First-principles data

Sr3ZnO4 (I-42m) was studied in DFT (PBEsol), where its formation energy from the elements equals -2.34 eV/atom.
Within HSE06 hybrid DFT, the sodium silver selenide NaAgSe (Cmme, orthorhombic) (on the lattice of NaAgS) is found to have a theoretical E_gap of 2.93 eV.